| crystal | system | theory | remark | core-level C 1s binding-energy shift (relative to C bonded to 3 H and C in gaseous Hnacnac, a mean over 2 such atoms) [eV] |
|---|---|---|---|---|
| silanol-terminated SiO2 (α-cristobalite, (101) face) with 4.9 single ≡Si–OH sites per nm² | C atom (in C7H15N2, which has no bond to the surface; bonded to 3 H and C; one of 2 alike) of reacted N,N'-dimethyl-2,4-pentanediimine (enamine) (turned into C7H15N2 (with H from the slab, with no bond to the surface)), adsorption density 0.61 nm⁻² | HSE06 ΔSCF on r²SCAN+rVV10 geometries | not checked against measurements; other products may be lower | 0.71 |